Simulation summary

- Ta₄W₃Mn [P4/mmm]: DFT (r2SCAN) Fermi-level DOS projected onto Ta 5d orbitals (per eV per Ta atom) 0.31, Fermi-level DOS projected onto W 5d orbitals (per eV per W atom) 0.55, Fermi-level DOS projected onto Mn 3d orbitals (per eV per Mn atom) 0.42
- Gd₃Pt [Pnma], 155Gd Mössbauer spectrum: DFT (r2SCAN) mean IS (vs. SmPd₃ source) 0.09 mm/s
- Zr2VNi4As4 [Pm]: DFT (r2SCAN) (remark: metallic, and in good metals electrons carry most of the heat) ratio of bulk to shear moduli (K/G) 1.95, longitudinal sound velocity 5.55 km/s, shear wave velocity 3.06 km/s, average speed of sound 3.41 km/s, Debye temperature (ΘD) 409 K, κph,min 1.1 W/(m K)
- KAgO [I4/mmm]: r²SCAN shifted to the HSE06 gap long-wavelength refractive index 1.93, high-frequency dielectric constant 3.72, n(589 nm) 2.02, birefringence in the long-wavelength limit 0.156, optical birefringence at 589 nm 0.196, Abbe number Vd 13
- CuIn₂S₄ [Imma]: DFT (r2SCAN) energy above the hull (EAH) 80 meV/atom, E_coh per atom 3.49 eV/atom, density 4.67 g/cm³
- Mn₄GeS₈ [F222]: DFT (r2SCAN) average electron effective mass 0.88 m_0
- NaTl₄Cl₅ [C2/m]: hybrid DFT (HSE06) theoretical energy band gap 3.29 eV
- Ni₂(TeO₃)Cl₂ [P2₁/m]: r²SCAN+U+rVV10 shifted to the HSE06 gap long-wavelength refractive index 2.02, high-frequency dielectric constant 4.07, n(589 nm) 2.08, birefringence in the long-wavelength limit 0.142, optical birefringence at 589 nm 0.164, Abbe number Vd 25